Calculations on interstitial N in wurtzite GaN [P63mc] (net spin 1 μB at charge +2 and 2 μB at charge +1) with HSE06 + one-dimensional multiphonon theory (remark: such values missed their lab check badly, and real capture can be far faster) yield a hole trapping cross-section at 300 K, direct multiphonon mechanism, trap charge +1 before capture of 5.7e-19 cm², a hole trapping cross-section at 150 K, direct multiphonon mechanism, trap charge +1 before capture of 3.3e-20 cm², a hole trapping cross-section at 450 K, direct multiphonon mechanism, trap charge +1 before capture of 2.3e-18 cm², a hole capture coefficient Cp at 300 K by direct multiphonon capture, initial charge state +1 of 5.8e-12 cm³/s and an activation energy of the hole capture cross section near 300 K for charge state +1 of 0.10 eV.
With r2SCAN + one-dimensional multiphonon theory with HSE06 coupling, we obtain for a nitrogen interstitial defect (N_i) in 4H-SiC (net magnetization 0 μB (q = +1), 1 μB (q = 0)) (remark: depends on where the coupling is taken; such values missed their lab check badly, and real capture can be far faster) a hole trapping cross-section at 300 K, direct multiphonon mechanism, trap charge 0 before capture of 1.1e-15 cm².
With HISS + one-dimensional multiphonon theory with HSE06 coupling, we obtain for hafnium-site vanadium in monoclinic HfO2 [P2_1/c] (net magnetization 1 μB (q = 0), 2 μB (q = -1)) (remark: the host also self-traps holes; from an extrapolated curve; other routes probably dominate; such values missed their lab check badly, and real capture can be far faster) a hole trapping cross-section at 300 K, direct multiphonon mechanism, trap charge -1 before capture of 1.9e-18 cm².
With HSE06 + one-dimensional multiphonon theory, we obtain for Zn on Ga's site in InGaZnO4 [P2/m] (with its cations ordered, net spin 2 μB at charge +1 and 1 μB at charge 0, in a metastable form at charge +1) (remark: from an extrapolated curve; near or past the s-wave limit, so it only shows fast capture; such values missed their lab check badly, and real capture can be far faster) a hole trapping cross-section at 300 K, direct multiphonon mechanism, trap charge 0 before capture of 6.5e-17 cm², a hole trapping cross-section at 150 K, direct multiphonon mechanism, trap charge 0 before capture of 2.7e-18 cm², a hole trapping cross-section at 450 K, direct multiphonon mechanism, trap charge 0 before capture of 2.3e-16 cm², a hole capture coefficient Cp at 300 K by direct multiphonon capture, initial charge state 0 of 5.3e-10 cm³/s and an activation energy of the hole capture cross section near 300 K for charge state 0 of 0.10 eV.
Calculations on silicon-site vanadium in β-Si3N4 (net magnetization 0 μB (q = +1), 1 μB (q = 0)) with HISS + one-dimensional multiphonon theory with HSE06 coupling (remark: depends on where the coupling is taken; such values missed their lab check badly, and real capture can be far faster) yield a hole trapping cross-section at 300 K, direct multiphonon mechanism, trap charge 0 before capture of 4.7e-19 cm².